First-principles data

## In3BiTe4 (No. 59), substitutional Zn on the In site (site 2 of 2), 1 in 12
PET-OMAD-S (machine-learned potential) results
substitution energy: 0.3 eV

## CaZnGe (No. 194)
DFT (LDA) results
density of states within about 0.4 eV of the Fermi level: 0.251 states/eV per atom

## YHOS (No. 11), (010) slab, 7.7 Å film
DFT-HSE06 results
electron affinity: 1.7 eV

## Pd6Cu5Ge (No. 65), (010) slab, 12.6 Å film
r²SCAN+D3(BJ)-ATM results
remark: doubtful: it includes the strain energy of another functional's geometry
surface energy: 1.8 J/m2

## TaCo2Te3 (No. 11), sheet, 2 layers
vdW-DF results
density of states within about 0.2 eV of the Fermi level: 0.653 states/eV per atom
spin polarisation near the Fermi level: -46.89 %
largest spin moment on one atom: 1.281 μB

## InMn2GaO6 (R3), neutral Ga-on-Mn antisite (site 1 of 2), 40-atom cell, from the pure elements
r²SCAN+rVV10 results
remark: doubtful: it includes the strain energy of another functional's geometry
defect formation energy: 0.4 eV

## Ti2Ag (No. 139), substitutional Au on the Ti site, 1 in 18
DFT-HSE06 results
substitution energy: 0.2 eV

## Co4Pd (No. 164)
DFT (LDA) results
net moment: 1.4 μB/atom